Calculated properties

Sn3Zr5S (space group No. 193), r2SCAN-relaxed structure by r2SCAN + Boltzmann transport with a constant mean free path (remark: this method missed its lab check; the bands' parts of the mean Hall coefficient nearly cancel, so unequal scattering could change even its sign; so anisotropic that a polycrystal's value can lie far from the mean) → Hall carrier density at 295 K from the absolute value of the average Hall coefficient 20.3 ×10²² cm⁻³, Hall mobility at 295 K normalized to a 1 nm mean free path 0.102 cm2/V·s
Zr5CSb3 (space group No. 193), r2SCAN-relaxed structure by r2SCAN + Boltzmann transport with a constant mean free path (remark: this method missed its lab check) → Hall carrier density at 295 K from the absolute value of the average Hall coefficient 0.883 ×10²² cm⁻³, Hall mobility at 295 K normalized to a 1 nm mean free path 2.75 cm2/V·s
Al2Sr3Ge2 (space group No. 71), structure optimized with r2SCAN, axes chosen so that c > b > a by r2SCAN with spin–orbit coupling + Boltzmann transport with a constant mean free path (remark: the same calculation in r2SCAN missed its lab check; so anisotropic that a polycrystal's value can lie far from the mean) → Hall carrier density at 295 K from the absolute value of the average Hall coefficient 2.96 ×10²² cm⁻³, Hall mobility at 295 K normalized to a 1 nm mean free path 0.476 cm2/V·s
Tl2Au (space group No. 140), r2SCAN-relaxed structure by LAK + Boltzmann transport with a constant mean free path (remark: the same calculation in r2SCAN missed its lab check) → Hall carrier density at 295 K from the absolute value of the average Hall coefficient 2.58 ×10²² cm⁻³, Hall mobility at 295 K normalized to a 1 nm mean free path 1.35 cm2/V·s
V2HfH4 (space group No. 88), r2SCAN-relaxed structure by r2SCAN with spin–orbit coupling + Boltzmann transport with a constant mean free path (remark: the same calculation in r2SCAN missed its lab check) → Hall carrier density at 295 K from the absolute value of the average Hall coefficient 14.0 ×10²² cm⁻³, Hall mobility at 295 K normalized to a 1 nm mean free path 0.306 cm2/V·s
LuPt2Si (space group Pnma), r2SCAN structure, axes c < b < a by r2SCAN + Boltzmann transport with a constant mean free path (remark: this method missed its lab check) → Hall carrier density at 295 K from the absolute value of the average Hall coefficient 1.72 ×10²² cm⁻³, Hall mobility at 295 K normalized to a 1 nm mean free path 1.63 cm2/V·s
RuScP (space group No. 189), r2SCAN-relaxed structure by HSE06 + Boltzmann transport with a constant mean free path (remark: the same calculation in r2SCAN missed its lab check; so anisotropic that a polycrystal's value can lie far from the mean) → Hall carrier density at 295 K from the absolute value of the average Hall coefficient 0.508 ×10²² cm⁻³, Hall mobility at 295 K normalized to a 1 nm mean free path 6.67 cm2/V·s
Ni3Mg2Si (space group No. 166), r2SCAN-relaxed structure by PBEsol + Boltzmann transport with a constant mean free path (remark: the same calculation in r2SCAN missed its lab check; so anisotropic that a polycrystal's value can lie far from the mean) → Hall carrier density at 295 K from the absolute value of the average Hall coefficient 2.20 ×10²² cm⁻³, Hall mobility at 295 K normalized to a 1 nm mean free path 1.69 cm2/V·s